{"formula": "BaSrHfTiO6", "sg": "Pmm2", "case": "biaxial ε∥ = -3%, (001) plane", "xc": "PET-MAD-S 1.6 (machine-learned potential)", "E(ε) − E(0) [meV atom⁻¹]": 26.63, "mean in-plane normal stress in the tension-positive convention [GPa]": -10.47}